Computed values

With rev-vdW-DF2, we obtain for GeSSe (#156) an elastic stiffness coefficient c44 of 10.03 GPa.

Calculations on HgCdSeTe (#156) with PBE yield an elastic stiffness coefficient c44 of 11.10 GPa, a Poisson's ratio (Voigt–Reuss–Hill average) of 0.350, a longitudinal sound velocity vl (polycrystalline) of 2.953 km/s, a S-wave velocity of the polycrystalline material of 1.420 km/s and a Debye characteristic temperature from elastic data of 147.0 K.

Calculations on KC (#142) with PET-OMAD-S (machine-learned potential) yield an elastic stiffness coefficient c44 of 5.78 GPa, a Poisson's ratio (Voigt–Reuss–Hill average) of 0.321, a longitudinal sound velocity vl (polycrystalline) of 4.271 km/s, a S-wave velocity of the polycrystalline material of 2.192 km/s and a Debye characteristic temperature from elastic data of 248.3 K.

With PET-OMat-S (machine-learned potential), we obtain for PdCo2Si6 (P-3m1) an elastic stiffness coefficient c44 of 55.53 GPa, a Poisson's ratio (Voigt–Reuss–Hill average) of 0.352, a longitudinal sound velocity vl (polycrystalline) of 6.209 km/s, a S-wave velocity of the polycrystalline material of 2.966 km/s and a Debye characteristic temperature from elastic data of 413.5 K.

With PET-OMat-S (machine-learned potential), we obtain for Al2In3NSb4 (#160) an elastic stiffness coefficient c44 of 18.77 GPa.

Calculations on Hg2SSe (#156) with Stillinger-Weber (force field) yield an elastic stiffness coefficient c44 of 19.15 GPa, a Poisson's ratio (Voigt–Reuss–Hill average) of 0.340, a longitudinal sound velocity vl (polycrystalline) of 3.313 km/s, a S-wave velocity of the polycrystalline material of 1.631 km/s and a Debye characteristic temperature from elastic data of 182.7 K.

Calculations on PbGeSi14 (#111) with GFN1-xTB (tight binding) yield an elastic stiffness coefficient c44 of 48.06 GPa.

With LDA, we obtain for WMoS2Te2 (P-6m2) (remark: doubtful) an elastic stiffness coefficient c44 of 24.18 GPa and a Poisson's ratio (Voigt–Reuss–Hill average) of 0.186.

Calculations on Ta3Mn3YGe6 (#183) with PET-OMat-S (machine-learned potential) yield an elastic stiffness coefficient c44 of 76.73 GPa, a Poisson's ratio (Voigt–Reuss–Hill average) of 0.237, a longitudinal sound velocity vl (polycrystalline) of 4.968 km/s, a S-wave velocity of the polycrystalline material of 2.916 km/s and a Debye characteristic temperature from elastic data of 375.8 K.

With PBEsol, we obtain for Al4Sb3As (#215) an elastic stiffness coefficient c44 of 39.78 GPa, a Poisson's ratio (Voigt–Reuss–Hill average) of 0.270, a hardness (Vickers, empirical estimate) of 4.712 GPa, a longitudinal sound velocity vl (polycrystalline) of 4.889 km/s, a S-wave velocity of the polycrystalline material of 2.746 km/s and a Debye characteristic temperature from elastic data of 301.4 K.

With r2SCAN+rVV10, we obtain for ReSSe (R3m) (remark: doubtful: it relaxed to a cell whose proportions differ from the given one's by over 8%) an elastic stiffness coefficient c44 of 17.77 GPa.

Calculations on Ti (#225) with LDA yield an elastic stiffness coefficient c44 of 57.41 GPa, a Poisson's ratio (Voigt–Reuss–Hill average) of 0.374, a longitudinal sound velocity vl (polycrystalline) of 5.795 km/s, a S-wave velocity of the polycrystalline material of 2.599 km/s and a Debye characteristic temperature from elastic data of 346.0 K. As measured, Ti (P63/mmc) has a Poisson's ratio of 0.32 (commercially pure), a longitudinal speed of sound of 6070 m/s (298 K) and a transverse speed of sound of 3182 m/s (293 K). As measured, Ti (hcp, P63/mmc) has a Debye temperature of 420 K (determined near 4 K).